WCo₃ (Pm3̄m, No. 221), (110)-oriented surface / PBE / surface energy σ: 3.13 J/m2
ZrAu2Zn (Fm-3m), (110) surface / r²SCAN / surface energy σ: 1.39 J/m2
Cs₂PdBr₄F₂ (I4/mmm, No. 139), (101)-oriented surface / r²SCAN+rVV10 / surface energy σ: 0.13 J/m2
NiAs-type niobium(II) sulfide (P6₃/mmc, No. 194), (112̄0)-oriented surface / PBE / surface energy σ: 1.02 J/m2
ScPd (Pm-3m), (211) surface / r²SCAN+rVV10 / surface energy σ: 1.67 J/m2
ZrGe₂N₄ (P3̄m1, No. 164), (0001)-oriented surface / r²SCAN+rVV10 / surface energy σ: 0.27 J/m2
CsLaSeS (P3m1, No. 156), (011̄2)-oriented surface / r²SCAN+rVV10 / surface energy σ: 0.46 J/m2
KBaPt₃Sb₃ (P6̄, No. 174), (0001)-oriented surface / r²SCAN+rVV10 / surface energy σ: 0.38 J/m2